Hf5Ga2C3 [R-3m], -1.6% biaxial strain in the (10-10) plane
functional: r²SCAN
computed energy band gap: 0.00 eV